When an InAsF6(11-20) slab (R-3) (film 7.6 angstroms in thickness) is calculated with HISS+SOC, the E_vac − E_CBM is 3.09 eV.
We ran LDA on a HfGeO4(010) slab (P2_12_12) (film 10.0 angstroms in thickness) and found that its E_vac − E_CBM is 3.83 eV.
We ran HSEsol on a Tl2HSBr(100) slab (P2_1/m) (film 18.0 angstroms in thickness) and found that its E_vac − E_CBM is 2.90 eV.
When a SrCa8Bi6(0001) slab (R-3) (film 14.5 angstroms in thickness) is calculated with vdW-DF3-opt1, the E_vac − E_CBM is 2.69 eV.
When a NaPSe3(010) slab (C2/m) (film 7.7 angstroms in thickness) is calculated with TASK, the E_vac − E_CBM is 2.76 eV.
We ran HSE12s+SOC on a La3ScO6(010) slab (Amm2) (film 14.0 angstroms in thickness) and found that its E_vac − E_CBM is 1.61 eV.
When an ordered In0.6Ga0.4As0.2Sb0.8(100) slab (Imm2) (film 6.7 angstroms in thickness) is calculated with AM05, the E_vac − E_CBM is 4.29 eV.
We ran HSE06 on a KNO2(010) slab (P2_1/c) (film 4.8 angstroms in thickness) and found that its E_vac − E_CBM is 1.61 eV.
When a GaBiTe2(10-10) slab (R-3m) (film 5.1 angstroms in thickness) is calculated with HSE06, the E_vac − E_CBM is 4.22 eV.
When a Ba2AuP(11-20) slab (R3m) (film 6.8 angstroms in thickness) is calculated with HSE06, the E_vac − E_CBM is 2.10 eV.
We ran r²SCAN+D4 on a SrCO3(110) slab (Ama2) (film 5.4 angstroms in thickness) and found that its E_vac − E_CBM is 1.70 eV.
When a Ga4AlN3P2(100) slab (C2) (film 11.5 angstroms in thickness) is calculated with PBEsol+D3, the E_vac − E_CBM is 4.83 eV.
When the (100) surface of Cs2TlVSe4 (I-42m) (4.2 Å film) is calculated with HSE06, the E_vac − E_CBM is 2.95 eV.
We ran PBEsol on a La2STe2(010) slab (Cmc2_1) (film 8.8 angstroms in thickness) and found that its E_vac − E_CBM is 2.62 eV.
We ran r²SCAN on a Sr3SeTe2(001) slab (Immm) (film 20.6 angstroms in thickness) and found that its E_vac − E_CBM is 2.71 eV.
When an YInSe2(11-20) slab (R3m) (film 4.0 angstroms in thickness) is calculated with PBEsol, the E_vac − E_CBM is 3.20 eV.
We ran SCAN+rVV10 on a nanosheet of ordered Hf0.5Ti0.5SSe (C2/m) (1 monolayer) and found that its E_vac − E_CBM is 5.48 eV.
We ran r²SCAN on a NaCa3Bi2H(100) slab (Immm) (film 4.6 angstroms in thickness) and found that its E_vac − E_CBM is 1.92 eV.
We ran HSE06 on a FrPbCO3F(11-20) slab (P-6m2) (film 10.8 angstroms in thickness) and found that its E_vac − E_CBM is 1.47 eV.
We ran vdW-DF-cx on a sheet of Zr2TiS6 (C2/m) (1 layer) and found that its E_vac − E_CBM is 5.67 eV.
When a MgZn2SSe2(11-20) slab (P3m1) (film 8.0 angstroms in thickness) is calculated with LDA, the E_vac − E_CBM is 4.01 eV.
When the (11-20) surface of KBiTe2 (R-3m) (9.0 Å film) is calculated with r²SCAN+D4, the E_vac − E_CBM is 3.08 eV.
We ran r²SCAN on a sheet of AlB2N3 (P63/mcm) (1 layer) and found that its E_vac − E_CBM is 1.27 eV.
When a (101) film of CdO (about 10 Å thick, with Hg for the outermost Cd) is calculated with HLE17, the E_vac − E_CBM is 5.42 eV.
When a FrCuO2(100) slab (Cmcm) (film 11.0 angstroms in thickness) is calculated with r²SCAN+D4, the E_vac − E_CBM is 2.51 eV.
When the (110) surface of Sr2CaIn2As4 (C2/m) (8.1 Å film) is calculated with mTASK, the E_vac − E_CBM is 3.11 eV.
We ran PBEsol+D3(BJ) on the (010) surface of SrBiO2Br (P21/m) (8.5 Å film) and found that its E_vac − E_CBM is 2.57 eV.
We ran SCAN+rVV10 on a nanosheet of PtS2 (Pbca) (1 monolayer) and found that its E_vac − E_CBM is 3.59 eV.
We ran rev-vdW-DF2 on a nanosheet of In2Sb4Te9 (Cm) (2-layer slab) (remark: doubtful) and found that its E_vac − E_CBM is 4.98 eV.
When the (010) surface of Al2BAs3 (Imm2) (11.4 Å film) is calculated with MS-B86bl, the E_vac − E_CBM is 3.82 eV.
We ran PBEsol on a Sr2AlGeP(010) slab (P2_1/m) (film 8.5 angstroms in thickness) and found that its E_vac − E_CBM is 2.64 eV.
We ran vdW-DF3-opt1 on a SrCaHgP2(100) slab (Cmc2_1) (film 8.5 angstroms in thickness) and found that its E_vac − E_CBM is 3.44 eV.